DFT results

When Si on In's site in zinc-blende InP [F-43m] (in its lowest form at each charge) is calculated with r²SCAN, the relaxation volume (charge +1, Fermi level at the valence band top) is -15.5 Å³, the relaxation volume (charge +1, Fermi level at the conduction band bottom) is -1.8 Å³, the slope of the formation energy with tensile biaxial strain in the (001) plane (charge +1, Fermi level at the valence band top) is 60 meV/% and the slope of the formation energy with tensile strain under uniaxial stress along [110] (charge +1, Fermi level at the valence band top) is 30 meV/%. When the W–vacancy complex (WHf–VO) in monoclinic HfO2 (in its lowest form at each charge) is calculated with DD-r2SCAN (remark: not checked against measurements), the relaxation volume (charge 0) is -3.6 Å³. We ran r²SCAN on the O–P complex (OC–PSi) in zinc-blende SiC (in its lowest form at each charge) (remark: the pair may not be bound; not checked against measurements) and found that its relaxation volume (charge +2, Fermi level at the valence band top) is -0.2 Å³, its relaxation volume (charge +2, Fermi level at the conduction band bottom) is -1.1 Å³, its slope of the formation energy with tensile biaxial strain in the (001) plane (charge +2, Fermi level at the valence band top) is 4 meV/%, its slope of the formation energy with tensile strain under uniaxial stress along [110] (charge +2, Fermi level at the valence band top, minimum over orientations) is -63 meV/% and its slope of the formation energy with tensile strain under uniaxial stress along [110] (charge +2, Fermi level at the valence band top, maximum over orientations) is 68 meV/%. When In-site Pd (PdIn) in bixbyite In2O3 (in its lowest form at each charge) is calculated with r²SCAN (remark: not checked against measurements), the relaxation volume (charge 0) is -3.2 Å³. We ran r²SCAN on Nb-site Ge (GeNb) in NbSi2 [P6222, hexagonal] and found that its relaxation volume (243-site supercell) is 4.4 Å³, its distance from the defect atom to the nearest Si atom is 2.49 Å, its displacement of the Ge defect atom from the center of its site is 0.62 Å and its Bader charge of the Ge defect atom is -0.19 e. When Zr-site Pb (PbZr) in monoclinic ZrO2 [P21/c, monoclinic] (in its lowest form at each charge) is calculated with HSE (remark: not checked against measurements), the relaxation volume (charge 0) is 3.9 Å³, the slope of the formation energy with tensile biaxial strain in the (001) plane (charge 0) is -47 meV/% and the slope of the formation energy with tensile strain under uniaxial stress along [100] (charge 0) is -15 meV/%. We ran r²SCAN on an Al self-interstitial (Al_i) in Nb3Al [Pm-3n, cubic] (remark: the lattice has imaginary phonons in one or more functionals; a host atom left its site as it relaxed; may depend on the cell's size) and found that its relaxation volume (216-site supercell) is 20.8 Å³, its distance from the defect atom to the nearest Nb atom is 2.48 Å and its Bader charge of the Al defect atom is -0.23 e. We ran r²SCAN on Al-site Ge (GeAl) in α-Al2O3 [R-3c, rhombohedral] (in its lowest form at each charge) (remark: not checked against measurements) and found that its relaxation volume (charge +1, Fermi level at the valence band top) is 1.8 Å³, its relaxation volume (charge +1, Fermi level at the conduction band bottom) is 9.8 Å³, its slope of the formation energy with tensile biaxial strain in the (001) plane (charge +1, Fermi level at the valence band top) is 35 meV/% and its slope of the formation energy with tensile strain under uniaxial stress along [100] (charge +1, Fermi level at the valence band top) is 12 meV/%. When Co-site Ni (NiCo) in fluorite-type CoSi2 is calculated with GGA-PBEsol (remark: not checked against measurements), the relaxation volume is 0.8 Å³, the slope of the formation energy with tensile biaxial strain in the (001) plane is -7 meV/% and the slope of the formation energy with tensile strain under uniaxial stress along [100] is -2 meV/%. When the Ge–vacancy complex (GeGa–VN) in GaN (in its lowest form at each charge) is calculated with HSE (remark: not checked against measurements), the relaxation volume (charge +1, Fermi level at the valence band top) is -0.5 Å³, the relaxation volume (charge +1, Fermi level at the conduction band bottom) is 5.6 Å³, the slope of the formation energy with tensile biaxial strain in the (001) plane (charge +1, Fermi level at the valence band top) is 106 meV/% and the slope of the formation energy with tensile strain under uniaxial stress along [100] (charge +1, Fermi level at the valence band top) is 36 meV/%. We ran r²SCAN on Si-site S (SSi) in TiSi2 [Fddd, orthorhombic] (with a the shortest axis and c the longest) and found that its relaxation volume (192-site supercell) is -0.7 Å³, its distance from the defect atom to the nearest Ti atom is 2.48 Å and its Bader charge of the S defect atom is -1.15 e. We ran DD-r2SCAN on substitutional As (AsGe) in Ge (in its lowest form at each charge) and found that its relaxation volume (charge +1, Fermi level at the valence band top) is 2.6 Å³, its relaxation volume (charge +1, Fermi level at the conduction band bottom) is 10.3 Å³, its slope of the formation energy with tensile biaxial strain in the (001) plane (charge +1, Fermi level at the valence band top) is -15 meV/% and its slope of the formation energy with tensile strain under uniaxial stress along [110] (charge +1, Fermi level at the valence band top) is -8 meV/%.